DFT results

1. CaLaPTe [R3m], same cell size and shape as CaLaAsTe: DFT-PBEsol (remark: without LO-TO splitting) top zone-centre optical mode 223 cm-1
2. LaCr<sub>2</sub>Si<sub>2</sub>C [P4/mmm]: rev-vdW-DF2 mean density of states in a window of roughly ±0.4 eV centred on E<sub>F</sub> 0.754 states/eV per atom
3. BaPdZn<sub>2</sub>Ga [Imm2], under an applied pressure of 2 GPa: DFT-PBEsol min. optical phonon freq. at Γ (imag. as negative) 35.45 cm-1
4. Na<sub>2</sub>YAgIBr<sub>5</sub> [P1]: DFT-HSE06 theoretical band gap 4.44 eV
5. Cd<sub>3</sub>SnS<sub>4</sub> [P4/mmm]: DFT-PBEsol (remark: without LO-TO splitting) top zone-centre optical mode 256 cm-1
6. orthorhombic RbK2F3 [Immm, No. 71]: DFT-PBEsol maximum zone-centre phonon frequency ω<sub>max</sub> of the modelled cell 310.0 cm-1
7. CaMoN<sub>2</sub> [P6<sub>3</sub>/mmc]: DFT-PBEsol (remark: without LO-TO splitting) top zone-centre optical mode 765 cm-1
8. Ba<sub>6</sub>Sn<sub>2</sub>PbGe<sub>3</sub> [C2]: r2SCAN+SOC (remark: doubtful: it includes the strain energy of another functional's geometry) excess enthalpy over a mechanical mixture of Amm2 Ba<sub>2</sub>SnGe and Amm2 Ba<sub>2</sub>PbGe -0.066 meV per atom